A Ga atom occupying a Sn lattice site (next to 3 S and 3 Se) in Sn2GeS2Se4 (P3m1) (1 out of 8) was studied in HSE06+D3(BJ), where its calculated width of the largest electronic gap close to EF equals 0.538 eV and its calculated HOMO-LUMO energy gap ΔEHL equals 0.000 eV.

Within HSE06, pyrite PtN2 is found to have a calculated width of the largest electronic gap close to EF of 2.453 eV and a calculated HOMO-LUMO energy gap ΔEHL of 2.453 eV.

Within HSE06, a Hg atom occupying a Li lattice site in Li2TlAsS4 (I-42m) (1 out of 8) is found to have a calculated width of the largest electronic gap close to EF of 1.576 eV and a calculated HOMO-LUMO energy gap ΔEHL of 0.000 eV.

As measured, AlP (F-43m) has a band gap of 2.45 eV (300 K). zinc-blende AlP (F-43m) was studied in HSE06, where its calculated width of the largest electronic gap close to EF equals 2.359 eV and its calculated HOMO-LUMO energy gap ΔEHL equals 2.359 eV.

In the lab, undoped InN (zincblende, F-43m) shows a band gap of 0.61 eV (direct). Within HSE06, a Sb atom occupying an In lattice site in zinc-blende InN (1 out of 16) is found to have a calculated width of the largest electronic gap close to EF of 0.203 eV and a calculated HOMO-LUMO energy gap ΔEHL of 0.203 eV.

A neutral S vacancy (site 5 of 6) in a sheet of Sb3AsS6 (40-atom cell) was studied in HISS, where its calculated width of the largest electronic gap close to EF equals 1.399 eV and its calculated HOMO-LUMO energy gap ΔEHL equals 1.399 eV.

A neutral Ba vacancy in BaCa2P2 (P-3m1) (45-atom cell) was studied in HSE06, where its calculated width of the largest electronic gap close to EF equals 1.911 eV, its calculated HOMO-LUMO energy gap ΔEHL equals 0.125 eV, its total magnetic moment per cell equals 2 μB and its max. atomic spin moment ms equals 0.209 μB.

In3GaAl3P7 (Imm2) was studied in HSE06, where its calculated width of the largest electronic gap close to EF equals 2.055 eV and its calculated HOMO-LUMO energy gap ΔEHL equals 2.055 eV.